At the PBEsol level, F3Lu (Pm-3m) shows a lattice parameter along the a axis of 4.266 Å, a mass density of 4.961 g/cc, an average nearest-neighbor distance ⟨dNN⟩ of 2.133 Å, a shortest center-to-vertex distance in the F coordination polyhedron of 2.133 Å and a longest center-to-vertex distance in the F coordination polyhedron of 2.133 Å. In experiments on F3Lu (orthorhombic, Pnma), the density is 8.3 g/cm³ (298 K).
According to r²SCAN, CoCu10Ni5 (Cmmm) has a lattice parameter along the a axis of 7.104 Å, a cell length b of 9.972 Å, a unit-cell parameter c of 5.020 Å, a mass density of 9.226 g/cc and an average nearest-neighbor distance ⟨dNN⟩ of 2.471 Å.
At the HSE06 level, SZn (P6_3mc) (pressure: 10 GPa) shows a lattice parameter along the a axis of 3.698 Å, a unit-cell parameter c of 42.32 Å, a mass density of 4.518 g/cc, an average nearest-neighbor distance ⟨dNN⟩ of 2.265 Å, a shortest center-to-vertex distance in the Zn coordination polyhedron of 2.265 Å and a longest center-to-vertex distance in the Zn coordination polyhedron of 2.270 Å. When SZn (wurtzite, P63mc) at ambient pressure is measured, the density is 4.03 g/cm³.
At the PBEsol level, Na2TaBiO6 (R3) shows a lattice parameter along the a axis of 5.592 Å, a unit-cell parameter c of 13.84 Å, a mass density of 7.069 g/cc and an average nearest-neighbor distance ⟨dNN⟩ of 2.060 Å.
According to r²SCAN+D3(BJ), HfSe3 (Cmcm) (pressure: 1 GPa) has a lattice parameter along the a axis of 5.351 Å, a unit-cell parameter c of 3.701 Å, a mass density of 7.429 g/cc, an average nearest-neighbor distance ⟨dNN⟩ of 2.528 Å and an average distance from the Hf site to its 8 nearest neighbors of 2.744 Å.
At the r²SCAN+rVV10 level, Ge3Sc2Se3Te3 (R3m) ((0001) biaxial strain, ε = +1.2%) shows a lattice parameter along the a axis of 3.982 Å, a unit-cell parameter c of 64.89 Å, a mass density of 5.185 g/cc, an average nearest-neighbor distance ⟨dNN⟩ of 2.725 Å, a shortest center-to-vertex distance in the Te coordination polyhedron of 2.737 Å and a longest center-to-vertex distance in the Te coordination polyhedron of 2.758 Å.
At the r²SCAN level, Ir3Si (I4/mcm) (-2% biaxial strain in the (110) plane) shows a lattice parameter along the a axis of 5.250 Å, a unit-cell parameter c of 7.834 Å, a mass density of 18.62 g/cc, an average nearest-neighbor distance ⟨dNN⟩ of 2.449 Å, a shortest center-to-vertex distance in the Ir coordination polyhedron of 2.388 Å and a longest center-to-vertex distance in the Ir coordination polyhedron of 3.095 Å. In the lab, unstrained Ir3Si (I4/mcm) shows a density of 18.511 g/cm³ (X-ray). In the lab, unstrained Ir3Si (SeTl type, I4/mcm) shows a = 5.222, c = 7.934 Å.
At the r²SCAN level, As5Cu4Y2 (I4/mmm) (+0.8% strain applied along the [110] axis) shows a lattice parameter along the a axis of 3.944 Å, a unit-cell parameter c of 25.19 Å, a mass density of 6.836 g/cc, an average nearest-neighbor distance ⟨dNN⟩ of 2.602 Å, a shortest center-to-vertex distance in the As coordination polyhedron of 2.434 Å and a longest center-to-vertex distance in the As coordination polyhedron of 3.033 Å.